Calculations on LaTcN3 in C2/c with r²SCAN yield a magnetic moment of 0.00 μB per atom.

Experimentally, CaFe2O4 (Pnma) has a formation enthalpy of -1476.5 kJ/mol (298 K). With r²SCAN+U, we obtain for CaFe2O4 in Cmmm a ΔH_f of -2.07 eV per atom.

Calculations on PS₄Sb in I4₁ with GGA-PBE yield a mass density of 2.41 g/cm^3, a formation energy with respect to competing phases of 95 meV/atom and a cohesive energy of the solid of 3.25 eV per atom.

Calculations on NaAlS2 in R-3m with DD-RSH-CAM yield a theoretical excess of the smallest direct bandgap over the fundamental bandgap at the DD-RSH-CAM level of 0.55 eV.